Calculated properties

Crystal  Space group  Case  Functional  Remark  Result
erbium palladium antimonide (ErPdSb)  No. 216  -  r2SCAN+rVV10  -  average volume per atom 22.8 Å³/atom
Sn4TeS3  Pm  (001) surface  r2SCAN+rVV10  -  specific surface energy 0.26 J/m2
lithium metasilicate  No. 36  -  r2SCAN+rVV10  -  calculated VBM–CBM gap 6.04 eV
Cu3VTe3Se  R3m  -  HSE06  -  calculated direct band gap 1.47 eV
potassium sodium zinc oxide (KNaZn$_{3}$O$_{4}$)  No. 8  -  AFQMC on cohesion (against r2SCAN)  -  auxiliary-field quantum Monte Carlo correction to the cohesive energy -0.02 eV per atom
sodium lead sulfide (Na$_{2}$Pb$_{3}$S$_{4}$)  No. 12  -  r2SCAN+rVV10  -  ΔH$_{f}$ -0.84 eV per atom
Ca$_{2}$PH  No. 166  -  derived from diffusion Monte Carlo on cohesion (with LDA's fixed nodes) and from the RPA on formation and cohesion (on r2SCAN's orbitals)  -  RPA underbinding in the cohesive energy 0.13 eV per atom
Nb-Pt-Ga compound NbPt$_{6}$Ga  No. 123  -  r2SCAN  -  ΔH$_{f}$ -0.61 eV per atom
strontium nickel niobium oxide (Sr$_{2}$NiNbO$_{6}$)  No. 87  -  PBEsol+DMFT at 600 K, paramagnetic  -  m*/m$_{DFT}$ from DMFT 3.39; Sommerfeld constant per formula unit calculated within DMFT 18.5 mJ/(mol K²); instantaneous local moment (DFT+DMFT) 1.371 μ_B; long-lived local magnetic moment (DMFT) 0.91 μ_B; DMFT gap in the paramagnetic phase 0.0 eV
barium tin nitride (Ba$_{3}$SnN)  No. 194  (10$\bar{1}$1)-oriented surface  r2SCAN+rVV10  -  specific surface energy 0.58 J/m2
slaked lime-II  -  -  HSE06  -  calculated VBM–CBM gap 6.39 eV
lead mercury oxide (PbHg$_{2}$O$_{4}$)  No. 12  -  r2SCAN  -  average volume per atom 15.7 Å³/atom
Ba3As14  P21/c  -  r2SCAN  -  net spin moment 0.00 μ_B/atom
sodium calcium iridium hydride (NaCaIrH$_{6}$)  No. 216  -  AFQMC on cohesion (against r2SCAN)  -  auxiliary-field quantum Monte Carlo correction to the cohesive energy -0.01 eV per atom
Y-Co-Ni compound YCo$_{3}$Ni$_{2}$  No. 191  (20$\bar{2}$1)-oriented surface  r2SCAN  -  specific surface energy 2.06 J/m2
Ba(C6H4O2N)(NO3)  P-1  -  HSE06  -  calculated VBM–CBM gap 4.45 eV
RbLiP2O6  Fdd2  -  G₀W₀@r2SCAN, before the exciton  -  calculated QP gap E$_{g}$ (G₀W₀, no e–h interaction) 9.10 eV
barium hexafluorophosphate  No. 115  -  derived from diffusion Monte Carlo on cohesion (with LDA's fixed nodes) and from the RPA on formation and cohesion (on r2SCAN's orbitals)  -  RPA underbinding in the cohesive energy 0.27 eV per atom
cobalt gallium germanide (Co$_{4}$Ga$_{3}$Ge)  No. 229  -  r2SCAN  the magnetic order is undecided  maximum atomic magnetic moment μ$_{max}$ 0.84 μ_B; volume magnetization μ$_{0M}$ 0.00 T; absolute spin polarisation at the Fermi level 0.00 %; E(lowest non-FM order) − E(FM) -1 meV per magnetic atom
praseodymium nickel germanide (Pr$_{2}$Ni$_{3}$Ge$_{5}$)  No. 72  (121)-oriented surface, without spin polarization  r2SCAN  -  specific surface energy 1.20 J/m2
aluminum zirconium nitride (AlZrN$_{2}$)  No. 166  -  r2SCAN  -  average volume per atom 10.2 Å³/atom
Li8Fe4O11  P1  -  PBE0  -  net spin moment 0.00 μ_B/atom
orthorhombic triiron boride (101) surface  -  -  r2SCAN  -  work function Φ 4.28 eV
Ba$_{3}$MgTaNbO$_{9}$  No. 156  -  r2SCAN  -  average volume per atom 13.7 Å³/atom